DFT results

When the (11-20) surface of Hf2ZrSiC4 [P3m1] (5.2 Å film) is calculated with r2SCAN, the surface energy γ is 1.93 J m⁻². We ran HSEsol on Hg3CdMgS5(11-20) surface [R3m] (film 8.3 angstroms in thickness) and found that its computed Eg^dir is 2.052 eV. When In substituting for Zn (site 1 of 5) in HgZn5S3Te3 [P3m1] (1 in 15) is calculated with HSE06 (remark: doubtful: the moment doesn't fit the electron count, so bands are partly filled on this k-mesh), the computed energy gap between occupied and unoccupied states is 0.000 eV, the net μ_spin per cell is 0.501 Bohr magnetons and the maximum local spin moment is 0.248 Bohr magnetons. When a sheet of Hf2STe3 [C2/m] (1 layer) is calculated with LDA, the density of states within about 0.2 eV of the Fermi energy is 0.210 states/eV per atom. When the point defect Cu(Si) (site 2 of 2) in kyanite (Al2SiO5) (1 of 8 replaced) is calculated with r²SCAN+D4 (remark: doubtful: the cell isn't fully relaxed), the net μ_spin per cell is 3 Bohr magnetons and the maximum local spin moment is 1.097 Bohr magnetons. We ran r2SCAN on the point defect Zn(i)^{0} in Zn2SrBa [R3m] (28-atom simulation cell) and found that its largest atomic shift in the host crystal is 0.454 Å. When ZrO2 [P4_2/nmc] is calculated with GW (G₀W₀@r²SCAN), the computed largest energy gap near the Fermi level is 5.672 eV and the computed energy gap between occupied and unoccupied states is 5.672 eV. In the lab, it shows a band gap of 5.8 eV (tetragonal). We ran r2SCAN on a neutral Sb-on-Co antisite in Ti2FeCoSb2 [R3m] (24-atom cell) and found that its density of states within about 0.4 eV of the Fermi energy is 0.326 states/eV per atom, its net μ_spin per cell is 0.050 Bohr magnetons and its maximum local spin moment is 0.343 Bohr magnetons.